formula & case & functional & remark & O K-edge absorption onset shift relative to the same atom without the defect [eV] & ΔE_centroid (O K-edge XAS, relative to the same atom without the defect) [eV] \\
\hline
amorphous InGaZnO₄ cooled from the melt at 270 K/ps & O atom (neighbours Ga at 1.91 Å (which has 4 O), Zn at 1.97 Å (4 O), Zn at 2.05 Å (5 O), In at 2.63 Å (6 O); 1.75 Å from the defect) at an O vacancy (charge +2; the missing O was bonded to 1 In, 1 Ga and 1 Zn; nearest metals Ga at 1.7 Å, Zn at 2.4 Å, In at 2.9 Å, Zn at 3.1 Å and In at 3.6 Å) & LAK with a full core hole on r2SCAN geometries & such values missed their lab check; a learned potential made the glass; the structure isn't a minimum in HSE06 & -0.66 & -0.49 \\